Within PBEsol, Al1 B8 In1 P6 Sb4 (space group Pm) (+2% uniaxial strain along [010]) is found to have a cell volume per atom of 16.3 Å³/atom.

O8 Ru1 Sr4 Ti1 (space group Cmmm) was studied in PBEsol, where its cell volume per atom equals 13.5 Å³/atom.

Within r2SCAN, Al1 Fe2 Hf1 (space group Fm-3m) (+2% uniaxial strain along [110]) is found to have a cell volume per atom of 14.5 Å³/atom.

Within optPBE-vdW, Ge1 Pd1 S1 (space group Pca21) (+0.75% biaxial strain in the (010) plane) is found to have a cell volume per atom of 18.1 Å³/atom.

H6 Na1 Ru1 Sc1 (space group F-43m) was studied in PBEsol, where its cell volume per atom equals 8.3 Å³/atom.

Within HSE06, Cu1 Ge2 Mn1 Sr1 (space group I-4m2) is found to have a cell volume per atom of 20.0 Å³/atom.

Within r2SCAN, Ag3 Au1 O6 (space group P1) is found to have a cell volume per atom of 12.7 Å³/atom.

F6 Fe1 Mn1 (space group R-3) was studied in PBEsol (remark: not the ground state), where its cell volume per atom equals 13.7 Å³/atom.

Cr2 Ta3 (space group I4/mmm) (+3.6% biaxial strain in the (001) plane) was studied in PBEsol, where its cell volume per atom equals 15.6 Å³/atom.

rhombohedral BiAlO3 (+0.5% biaxial strain in the (11-20) plane) was studied in PBEsol, where its cell volume per atom equals 11.1 Å³/atom.

Within PET-OMat-S (machine-learned potential), Mo2 N2 Si1 Ti1 (space group P4mm) is found to have a cell volume per atom of 12.2 Å³/atom.

Al2 As5 B4 Sb1 (space group Cm) was studied in PBEsol, where its cell volume per atom equals 17.1 Å³/atom.